{"compound": "CsKSeF6", "space_group": "P312", "method": "DFT-HSE06", "calculated band gap Eg [eV]": 5.8}
{"compound": "rhombohedral AlLaO3", "method": "CAM-B3LYP", "calculated band gap Eg [eV]": 8.8, "measured": "band gap 5.6 eV (perovskite)"}